Computed values

We ran PBEsol on HSE06 geometries on the V_{O} defect in A-type lanthanum oxide (charge -1, spin 1/2, on the O site with 6 La at a mean 2.73 Å, about C3v symmetry, nucleus: La with 7 O at 2.37 to 2.82 Å, with the most spin, mean of 3 alike) (remark: hardly checked against measurements for such a metal; this charge is never the stable one; the defect's images may have set the spin's place; the orbital term is left out, and may be large; the isotropic part lacks core polarization) and found that its isotropic ¹³⁹La hyperfine coupling a is 1.51 MHz and its axial ¹³⁹La hyperfine coupling b (A∥ = a + 2b) is 4.86 MHz.